crystal  space group  case  method  electron affinity χ [eV]
ordered Mg0.25Zn0.75O(010) surface  Amm2  11.7 Å thin film  DFT (PBEsol)  5.88